{"formula": "ordered Mg0.4Zn0.6O", "sg": "Imm2", "xc": "r2SCAN", "E_f [eV per atom]": -2.15}
{"formula": "ordered In0.2Ga0.4Al0.4Sb", "sg": "Imm2", "case": "(100)-plane biaxial strain: +2%, cell clamped out of plane", "xc": "PBEsol", "calculated energy gap [eV]": 0.00}
{"formula": "ZrSiSe", "sg": "P4/nmm", "xc": "MACE-MPA-0+D3(BJ) (machine-learned potential)", "bulk modulus K [GPa]": 130, "experiment": "bulk modulus = 80 GPa (tetragonal P4/nmm, 298 K, Birch-Murnaghan fit, B0' = 16, high-pressure synchrotron XRD)"}
{"formula": "HfSSe", "sg": "P-3m1", "xc": "r²SCAN+rVV10", "remark": "doubtful: it includes the strain energy of another functional's geometry", "E_f [eV per atom]": -1.71}